## hydroxylated monoclinic HfO2(001) surface (7.6 bridging OH/nm²), Hf atom (bonded to 3 N and 2 C, and to 2 O of the surface) of intact adsorbed HfCp(NMe2)3, 0.95 nm⁻² coverage
HSE06 ΔSCF on r2SCAN+rVV10 geometries results
remark: not checked against measurements; partly dissociated, with a bond stretched by over 18%; at best metastable, as a reacted form is lower; less sure for a transition metal in a compound
hafnium 4f7/2 binding energy minus that of hafnium bonded to 3 nitrogen and 5 carbon atoms in gaseous HfCp(NMe2)3: 0.33 eV